Computed values

crystal & case & functional & remark & result \\
\hline
Al-doped ferroelectric ZrO$_2$ (Pca21, 6.25% cation substitution, 1.56% of O sites vacant for charge compensation) with dopants filling adjacent (001) cation planes one after another & zero stress, Zr$_{30}$Al$_2$O$_{63}$ supercell, homogeneous switching with the polar and spacer layers exchanging roles & r2SCAN & not checked against measurements & energy barrier to polarisation reversal, ΔE$_b$ 30.9 meV per formula unit; energy of the switched state referenced to the as-built state, dopants staying on the same sites 24.0 meV per formula unit; switched charge density along c divided by two (P$_s$) 40.4 μC cm⁻² \\
polar orthorhombic (Pca21) Hf0.5Zr0.5O2 with La on 3.12% of the cation sites and F on 1.56% of the anion sites & stress-free, one quasi-random Zr16Hf15LaO63F cell, lowest unconstrained path found for polarization reversal in 32 formula units & LDA & not checked against measurements & energy barrier to polarisation reversal, ΔE$_b$ 50.8 meV per formula unit \\
w-ZnO:Mn with Mn at 16.7% of cation sites & zero external stress, single Zn$_{40}$Mn$_8$O$_{48}$ SQS cell, lowest-lying free (unconstrained) switching path found, 48-f.u. cell & PBEsol & not checked against measurements; a structure has almost no gap, so the k-mesh may be too coarse; an electronic state is unsure & energy barrier to polarisation reversal, ΔE$_b$ 56.3 meV per formula unit \\
polar orthorhombic (Pca21) ZrO2 with Al on 6.25% of the cation sites and W on 3.12% of the cation sites & stress-free, one quasi-random Zr29Al2WO64 cell, lowest unconstrained path found for polarization reversal in 32 formula units & PBEsol & not checked against measurements & energy barrier to polarisation reversal, ΔE$_b$ 11.9 meV per formula unit \\